{"formula": "CaMg4Bi2Te2", "sg": "P-3m1", "xc": "r2SCAN+rVV10", "bulk modulus [GPa]": 28}
{"formula": "Pd8Te", "sg": "I4/mmm", "xc": "DFT-r2SCAN", "bulk modulus [GPa]": 170}
{"formula": "Li3Au5", "sg": "Cmmm", "xc": "DFT-r2SCAN", "bulk modulus [GPa]": 87}
{"formula": "zinc orthoperiodate", "sg": "R-3", "xc": "DFT-r2SCAN", "bulk modulus [GPa]": 139}